Calculated properties

DFT (r2SCAN) run on CdSnGeSbP in P1, (100) surface finished: surface energy = 0.43 J/m2
r²SCAN+rVV10 run on PbGeTe2(111) slab in #6 finished: surface energy = 0.36 J/m2
r²SCAN+rVV10 run on Sr2SbH(110) slab in #129 finished: surface energy = 0.70 J/m2
DFT (r2SCAN) run on ThMnCo4 in Cmmm, (221) surface finished: surface energy = 1.96 J/m2
DFT (r2SCAN) run on Re3Fe13(111) slab in #38 finished: surface energy = 2.73 J/m2
DFT (r2SCAN) run on LiCuZrTe3(101) slab in #62 finished: surface energy = 0.25 J/m2
DFT (r2SCAN) run on SrCdCl4(110) slab in #88 finished: surface energy = 0.30 J/m2
DFT (r2SCAN) run on Hf5Si4(102) slab in #92 finished: surface energy = 2.17 J/m2
DFT (r2SCAN) run on stannite Cu2CdSiTe4(102) slab finished: surface energy = 0.38 J/m2
DFT (r2SCAN) run on ScSi in Pnma, (210) surface finished: surface energy = 1.28 J/m2
r²SCAN+U run on AcFeO3(210) slab in #221 finished: surface energy = 1.43 J/m2
DFT-PBEsol run on Ca2Au3Ga2(041) slab in #63 finished: surface energy = 0.96 J/m2